Computed values

Q: What does r²SCAN give for an O atom (bonded to 2 Ga and 2 Zn; 2.81 Å from the defect) at an O vacancy with one H 5.5 Å away (charge +1; as H on metal; the missing O was bonded to 1 In and 2 Ga; the metals nearest to the vacant site are Ga at 1.8 Å, Ga at 2.1 Å, In at 2.3 Å, Ga at 2.8 Å and Ga at 3.3 Å) in amorphous In-Ga-Zn oxide (In:Ga:Zn = 2:3:1) (remark: such values missed their lab check; a learned potential made the glass)?
A: The C_Q (e²qQ/h) of ¹⁷O is 2.71 MHz and the electric-field-gradient (EFG) asymmetry η is 0.77.

Task: estimate the HSE06 on r²SCAN geometries result for an O atom (neighbours Zn at 1.96 Å (which has 4 O), In at 2.18 Å (5 O), In at 2.19 Å (6 O), In at 2.20 Å (5 O); 2.42 Å from the defect) at an O vacancy (charge +2; the missing O was bonded to 2 In and 2 Zn; nearest metals Zn at 2.1 Å, In at 2.4 Å, Zn at 2.5 Å, In at 2.7 Å and In at 3.2 Å) in amorphous ternary oxide containing indium and zinc in a mole ratio of 2 to 1 (remark: such values missed their lab check; a learned potential made the glass).
Answer: C_Q (e²qQ/h) of ¹⁷O 2.10 MHz and electric-field-gradient (EFG) asymmetry η 0.83

Q: What does HSE06 on r²SCAN geometries give for an O atom (bonded to 1 In, 1 Ga and 1 Zn; to 2 In, 1 Ga and 1 Zn without the defect; 3.11 Å from the defect) at an O vacancy holding one H (charge -1; as H on metal; the missing O was bonded to 2 In, 1 Ga and 1 Zn; nearest metals Zn at 2.0 Å, In at 2.2 Å, In at 2.3 Å, Ga at 2.5 Å and Ga at 3.3 Å) in amorphous multicomponent oxide with In, Ga and Zn cations in a mole ratio of 4:1:1 (remark: such values missed their lab check; a learned potential made the glass; it may ionize in a larger cell; metals trap two of the electrons, and in HSE06 such forms are almost never as stable as charge +1)?
A: The C_Q (e²qQ/h) of ¹⁷O is 4.35 MHz.

Task: estimate the LAK on r²SCAN geometries result for an O atom (bonded to 1 In and 3 Ga; 3.84 Å from the defect) at an O vacancy (charge +2; the missing O was bonded to 3 Ga; nearest metals Ga at 2.1 Å, Ga at 2.5 Å, Ga at 2.8 Å, Ga at 3.1 Å and Ga at 3.2 Å) in amorphous ternary oxide containing indium and gallium in a mole ratio of 1 to 5 (remark: such values missed their lab check; a learned potential made the glass).
Answer: C_Q (e²qQ/h) of ¹⁷O 1.54 MHz

Task: estimate the LAK on r²SCAN geometries result for an O atom (bonded to 1 In, 1 Ga and 2 Zn; 2.82 Å from the defect) at an O vacancy (charge +2; the missing O was bonded to 1 In, 1 Ga and 2 Zn; nearest metals Ga at 2.3 Å, Zn at 2.3 Å, Zn at 2.5 Å, In at 2.6 Å and Zn at 3.1 Å) in amorphous In-Ga-Zn oxide (In:Ga:Zn = 3:2:1) (remark: such values missed their lab check; a learned potential made the glass).
Answer: C_Q (e²qQ/h) of ¹⁷O -2.64 MHz

Q: What does HSE06 on r²SCAN geometries give for an O atom (bonded to 2 Ga and 1 Zn at 1.82 to 2.05 Å) in amorphous ternary oxide containing gallium and zinc in a mole ratio of 5 to 1 (melt-quench model no. 8, without defects) (remark: such values missed their lab check; a learned potential made the glass; the sign means little, as η is near 1)?
A: The C_Q (e²qQ/h) of ¹⁷O is -5.07 MHz.

Q: What does HSE06 on r²SCAN geometries give for an O atom (bonded to 2 In and 2 Ga at 1.93 to 2.21 Å) in amorphous ternary oxide containing indium and gallium in a mole ratio of 1 to 2 (melt-quench model no. 8, without defects) (remark: such values missed their lab check; a learned potential made the glass)?
A: The C_Q (e²qQ/h) of ¹⁷O is 1.39 MHz.

Q: What does r²SCAN give for an O atom (bonded to 3 In; 2.62 Å from the defect) at an O vacancy holding one H (charge -1; as H on metal; the missing O was bonded to 3 In and 1 Zn; nearest metals In at 1.8 Å, In at 2.2 Å, Zn at 2.2 Å, In at 2.3 Å and Zn at 3.7 Å) in amorphous multicomponent oxide with In, Ga and Zn cations in a mole ratio of 2:1:2 (remark: such values missed their lab check; a learned potential made the glass; it may ionize in a larger cell; metals trap two of the electrons, and in HSE06 such forms are almost never as stable as charge +1)?
A: The C_Q (e²qQ/h) of ¹⁷O is 3.65 MHz and the electric-field-gradient (EFG) asymmetry η is 0.23.